LaAg<sub>2</sub>Ga (space group Amm2) was studied in DFT-r2SCAN, where its ρ × λ (worst axis) equals 27.4 ×10⁻¹⁶ Ω m². ZrNi<sub>4</sub>B (space group P6/mmm) was studied in DFT-r2SCAN, where its mean Zr Bader volume equals 13.4 Å3, its mean Ni Bader volume equals 12.0 Å3 and its mean B Bader volume equals 7.5 Å3.